Calculated properties

MgHfGa in P6_3/mmc, #194 / DFT-r2SCAN / density of states at the Fermi level with spin-orbit coupling: 0.29 per eV per atom
LaAgAl2Si in I4mm / DFT-r2SCAN / Al 3p orbital occupancy per atom: 2.1 / occupied Al 3p band center relative to the Fermi level: -3.70 eV / Si 3p orbital occupancy per atom: 2.9 / occupied Si 3p band center relative to the Fermi level: -3.48 eV